Simulation summary

rhombohedral Pd-Au compound PdAu in R-3m, gold-site silver (Ag_{Au}), -0.5% biaxial strain in the (0001) plane (cubic {111}), 1 in 16 substituted | GGA-PBEsol | a-axis length 2.818 Å | length of lattice vector c 13.70 Å | avg. dopant–NN distance (12 neighbors) 2.806 Å | relative variation of the volume per atom -0.050 %
2H-MoSe2, neutral molybdenum antisite on the selenium site (Mo_{Se}), biaxial ε∥ = +3.6% on (0001), 24 atoms/cell | DFT-LDA (remark: doubtful) | total magnetization of the cell 2 Bohr magnetons
cubic ordered LiZnAs0.25P0.75 in P-43m | DFT-LDA | highest Γ-point phonon frequency of the simulation cell 415.6 cm⁻¹ | enthalpy of mixing ΔH_mix from the F-43m end members LiZnP and LiZnAs 3.575 meV per atom
rhombohedral Bi2Te3 (bismuth telluride) in R-3m, two-dimensional (2D) nanosheet, 1 monolayer | vdW-DF-cx | ionisation energy 5.40 eV; vs lab value: Bi2Te3 (R-3m): ionisation energy = 5.3 eV (photoemission threshold)